Calculated properties

According to r²SCAN, O solute at the Σ13(320)[001] symmetric tilt grain boundary of fcc Cu (1.45 solute atoms per nm²) (remark: this method missed its lab check) has a segregation energy from its most stable site in bulk Cu (negative if bound) (most stable site) of -1.14 eV.